Simulation summary

Formula & Symmetry & Case & Method & Magnetic moment [Bohr magnetons per atom] \\
\hline
double perovskite Y2CoMnO6 & - & (010) surface, 5.6 Å slab & r²SCAN & 0.6 \\
FeNi6 & R-3, no. 148 & (10-11) surface, 12.3 Å slab & HSE & 1.2 \\
Fe2Pd8Al & C2/m, no. 12 & - & GGA-PBEsol & 0.7 \\
MnTiVS4 & Cm, no. 8 & - & HSE & 0.5 \\